DFT results

Task: estimate the LDA result for Au6ZnCu2 (P-1).
Answer: density of states within about 0.4 eV of the Fermi energy 0.275 states/eV per atom

Task: estimate the r²SCAN+rVV10 result for Mo2Sn2PtS10 (P-3m1).
Answer: calculated electronic band gap 0.0 eV

Q: What does optB88-vdW give for HgIn2Te4 (P-42m)?
A: The enthalpy of formation is -0.3 eV atom⁻¹.

Q: What does HSE06 give for K2PbF2Cl2 (I4/mmm)?
A: The min. optical phonon freq. at Γ (imag. as negative) is -77.70 cm^-1.

Q: What does SCAN give for ScAgOSe (P4/nmm)?
A: The calculated electronic band gap is 1.4 eV.

Task: estimate the r²SCAN+SOC result for PdNi2AgSn2 (Cmmm) ((100)-plane biaxial strain: +2.4%, cell clamped out of plane).
Answer: density of states within about 0.2 eV of the Fermi energy 0.520 states/eV per atom, ΔE vs. the undeformed cell 15.67 meV atom⁻¹ and avg. in-plane stress (+ = tension) 5.505 GPa

Task: estimate the MACE-MPA-0 (machine-learned potential) result for Hf2W (I4/mmm) (remark: without LO-TO splitting).
Answer: highest Γ-point phonon frequency 122 cm^-1

Task: estimate the HSE06 result for HgMn3SeTe3 (P3m1) (remark: not the ground state).
Answer: net magnetization 1.9 μ_B/atom

Task: estimate the PBEsol result for MgBeZnSe3 (P3m1) (remark: without LO-TO splitting).
Answer: highest Γ-point phonon frequency 516 cm^-1

Q: What does PBEsol give for Pt4AlGa3 (Im-3m)?
A: The bulk modulus B is 194 GPa.

Task: estimate the BLYP result for MnTiF6 (R-3).
Answer: largest single-site spin moment (m_max) 4.520 μB

Q: What does r²SCAN give for SrMgSSe (R3m)?
A: The volume per atom is 24 Å3/atom.

Q: What does LDA give for GaPSSe3 (P1)?
A: The volume per atom is 23 Å3/atom.

Task: estimate the PBEsol result for Be3ZnSeTe3 (Pm) ((100)-plane biaxial strain: +2%, cell clamped out of plane).
Answer: ΔE vs. the undeformed cell 8.011 meV atom⁻¹ and avg. in-plane stress (+ = tension) 2.773 GPa

Task: estimate the LDA (VWN) result for Sc4CS3 (Cmmm).
Answer: density of states within about 0.2 eV of the Fermi energy 0.337 states/eV per atom

Q: What does HSE06 give for Sr2Zn3CdO6 (C2) (with the lattice vectors of Ba2Zn3CdO6)?
A: The calculated minimum vertical band gap is 2.262 eV.

Q: What does PBEsol give for TaRh2Ni (P4/mmm)?
A: The min. optical phonon freq. at Γ (imag. as negative) is 127.6 cm^-1.

Q: What does WC give for B2 AuMg (Pm-3m)?
A: The density of states within about 0.2 eV of the Fermi energy is 0.280 states/eV per atom and the average electron speed at the Fermi level is 13.66 10⁵ m/s.

Q: What does PBEsol give for BaSrGa4O8 (P-31m)?
A: The volume per atom is 14 Å3/atom.

Q: What does HSE03 give for MgCd3S3Se (P3m1)?
A: The calculated electronic band gap is 1.8 eV.

Task: estimate the HSE06 result for RbAgH3 (I4/mmm).
Answer: effective mass of electrons 0.43 m_0

Q: What does GFN1-xTB (tight binding) give for Ga3AlPAs3 (Pmm2) (+3% equibiaxial strain in (001))?
A: The ΔE vs. the undeformed cell is 10.30 meV atom⁻¹ and the avg. in-plane stress (+ = tension) is 2.310 GPa.

Task: estimate the r²SCAN result for Zn5Se3STe (Cm) (-1% equibiaxial strain in (001)).
Answer: calculated electronic band gap 1.5 eV

Task: estimate the HSE06 result for BaAgSeF (P4/nmm) (+2% [100] uniaxial strain).
Answer: lattice parameter c 9.403 angstrom, mass per unit volume 6.245 g cm⁻³, average nearest-neighbour interatomic distance 2.705 angstrom, shortest Ba–neighbor distance in the first coordination shell 2.643 angstrom, distance from Ba to its farthest first-shell neighbor 2.673 angstrom and mean strain normal to the load axis -0.615 %

Task: estimate the r²SCAN result for Au3Cu (P4/mmm).
Answer: in-plane ρλ product 8.163 10⁻¹⁶ Ω m² and ρλ along the c-axis 9.157 10⁻¹⁶ Ω m²

Task: estimate the HSE06+D3(BJ) result for Hg2PI2 (P-1).
Answer: volume per atom 31 Å3/atom

Q: What does LDA give for B2AsP (P-4m2)?
A: The calculated electronic band gap is 1.1 eV.

Q: What does Tersoff (force field) give for GeSi3 (R-3)?
A: The volume per atom is 19 Å3/atom.

Task: estimate the TM result for VRhSb (F-43m).
Answer: density of states within about 0.2 eV of the Fermi energy 0.791 states/eV per atom, average electron speed at the Fermi level 1.797 10⁵ m/s, spin polarisation of the electronic states near the Fermi level 99.96 % and largest single-site spin moment (m_max) 1.099 μB

Task: estimate the HSE06 result for Al6P5As (Pmm2) (with the lattice vectors of Ga6P5As).
Answer: calculated minimum vertical band gap 2.110 eV

Task: estimate the BEEF-vdW result for Pb3Ge4S3Se4 (R3m) (remark: doubtful).
Answer: mh* (harmonic average over directions) 0.915 m_0

Task: estimate the r²SCAN result for InAlMo2O8 (P-3m1).
Answer: min. optical phonon freq. at Γ (imag. as negative) 20.52 cm^-1, one-third of the trace of the high-frequency dielectric tensor 3.490, n_avg (long-wavelength limit, mean over directions) 1.868 and birefringence Δn (ne − no) -0.090